C2H5KN3O3PS2 [P-1], n-type conduction; r2SCAN with spin–orbit coupling (remark: The electrons are so heavy that they may hop rather than move in bands, which the calculation assumes); S (900 K, doping 1e+18 cm⁻³) -755 μV K⁻¹; S (900 K, doping 1e+19 cm⁻³) -556 μV K⁻¹; S (900 K, doping 1e+20 cm⁻³) -358 μV K⁻¹; S (900 K, doping 1e+21 cm⁻³) -155 μV K⁻¹
BeZnSn2As4 [I-42m], hole carriers; HSE06 with spin–orbit coupling; S (900 K, doping 1e+18 cm⁻³) 430 μV K⁻¹; S (900 K, doping 1e+19 cm⁻³) 400 μV K⁻¹; S (900 K, doping 1e+20 cm⁻³) 230 μV K⁻¹; S (900 K, doping 1e+21 cm⁻³) 102 μV K⁻¹